## cubic RuAl intermetallic in Pm-3m, cubic, Ir_Al
PBEsol results
remark: not checked against measurements; it's magnetic in only some functionals
E_f − E_f,min for Ir sites, Ru-rich limit bounded by zero native defect formation energy: 0.75 eV
E_f − E_f,min for Ir sites, Al-rich limit bounded by zero native defect formation energy: 3.02 eV
formation energy relative to the most stable Ir site, at the midpoint of the chemical potential range: 1.89 eV